Crystal, System, Theory, Remark, "Hf 4f7/2 BE (vs. E_vac of the adsorbate-free surface, one-point calibration to experiment) [eV]"
monoclinic HfO2(-111) fluorinated to 18.3 F atoms/nm², "surface Hf atom (bonded to 4 F and 4 O; 2.2 Å below the adsorbate-free surface's top heavy atom) beside intact adsorbed trisilylamine, θ = 0.76 nm⁻²", r2SCAN ΔSCF on r2SCAN+rVV10 geometries, "its lab check passed, but had no case like this; the surface is metastable, as it has a lower form; its calibration, in a metal, may not carry over; a bond of the surface opens; less sure for a transition metal in a compound", 24.80